Simulation summary

Q: What does DFT (PBEsol) give for tetragonal Sn₂HfO₄ [P4₂/mbc] (remark: without LO-TO splitting)?
A: The ω_max(Γ) is 645 1/cm.

Q: What does r2SCAN meta-GGA give for La2AgZn3 [P-6m2]?
A: The cell volume per atom is 23.3 Å³ per atom.